DFT results

We ran r²SCAN on Ca2Ga4Pt3Sn [P-4m2, No. 115] and found that its ⟨q_Bader⟩(Ca) is 1.45 e, its ⟨q_Bader⟩(Pt) is -1.42 e, its ⟨q_Bader⟩(Ga) is 0.32 e and its ⟨q_Bader⟩(Sn) is 0.10 e. When indium oxyhydroxide (InO(OH)) [Pmn21, No. 31] is calculated with r²SCAN, the Pugh ratio (K/G) is 1.97, the longitudinal wave speed cL is 6.03 km s⁻¹, the transverse sound velocity is 3.32 km s⁻¹, the Debye velocity is 3.70 km s⁻¹, the θD is 511 K and the theoretical minimum κL is 1.5 W/mK. When AuLaSi3Y [Fmmm, No. 69] is calculated with r²SCAN, the volume-normalized absorption cross section of a small nanosphere in water (400–700 nm) is 14 μm²/μm³ and the volume-normalized absorption cross section of a small nanosphere in water (700–1350 nm) is 4.9 μm²/μm³. We ran r²SCAN on C2NaO2 [P21/c, No. 14] and found that its ⟨q_Bader⟩(Na) is 0.90 e, its ⟨q_Bader⟩(C) is 0.86 e and its ⟨q_Bader⟩(O) is -1.31 e. We ran r²SCAN on SrB4S7 [Pmn21] and found that its non-SOC r2SCAN band gap is 3.22 eV. We ran r²SCAN+rVV10 on MnS10Ta4 [R3m, No. 160] and found that its calculated Eg is 0.00 eV. When C16H12N2S [P-1, No. 2] is calculated with r²SCAN+rVV10 shifted to the HSE06 gap, the long-wavelength limit of the optical refractive index n∞ is 1.84, the electronic contribution to the dielectric constant is 3.37, the refractive index at a wavelength of 589 nm is 1.89, the birefringence Δn at long wavelengths is 0.328, the Δn at 589 nm is 0.385 and the Abbe number is 20. We ran r²SCAN on CoMnTiV [P4mm, No. 99] and found that its ⟨q_Bader⟩(Ti) is 1.25 e, its ⟨q_Bader⟩(V) is 0.83 e, its ⟨q_Bader⟩(Mn) is -0.95 e and its ⟨q_Bader⟩(Co) is -1.12 e. We ran r²SCAN on NPtTi3 [Imma, No. 74] and found that its occupation n_3d per Ti atom is 2.7, its centroid of the occupied Ti 3d PDOS (EF = 0) is -2.49 eV, its occupation n_5d per Pt atom is 8.8, its centroid of the occupied Pt 5d PDOS (EF = 0) is -4.10 eV, its occupation n_2p per N atom is 4.2 and its centroid of the occupied N 2p PDOS (EF = 0) is -5.55 eV. We ran r²SCAN on AlC2Hf4P [P-6m2, No. 187] and found that its DOS at EF is 0.37 per eV per atom. We ran r²SCAN on Er5Mg24 [I-43m, No. 217] and found that its plasma frequency is 2.78 eV, its rms band velocity at the Fermi level is 3.31 ×10⁵ m/s and its electrical resistivity times electron MFP is 24.7 ×10⁻¹⁶ Ω m². When Pd5Se [C2/m] is calculated with r²SCAN, the (ρλ)_max (worst transport axis) is 14.2 ×10⁻¹⁶ Ω m². When O12Pu6V [R-3, No. 148] is calculated with r²SCAN, the magnetization is 1.26 T and the Fermi-level spin polarization is 100 %. We ran r²SCAN+rVV10 on HfSe10Ti4 [P-3m1, No. 164] and found that its volume is 22.7 Å³ per atom. We ran r²SCAN on Mn3SiW2 [R-3m, No. 166] and found that its tungsten electric field gradient (Vzz) is -8.30 ×10²¹ V/m², its ηQ(W) is 0.00, its manganese electric field gradient (Vzz) is -3.09 ×10²¹ V/m², its ηQ(Mn) is 0.25, its absolute value of eQV_zz/h at the manganese nucleus is 24.7 MHz and its highest-frequency Mn NQR line is 7.31 MHz. We ran r²SCAN on CsPrCr2O8 [P-3m1] and found that its VB1–VB2 splitting is 0.02 eV.